First-principles data

At the HSE06 level, the thallium silver uranium telluride Tl2Ag2UTe4 (#12) shows a calculated bandgap energy of 1.33 eV.

At the HSE06 level, NaLi2AsS4 (I-42m) shows a calculated bandgap energy of 3.03 eV.

At the HSE06 level, the manganese vanadium selenide MnV2Se4 (#12) shows a calculated bandgap energy of 1.17 eV.

At the HSE06 level, the sodium uranium oxide Na3UO4 (#139) shows a calculated bandgap energy of 3.77 eV.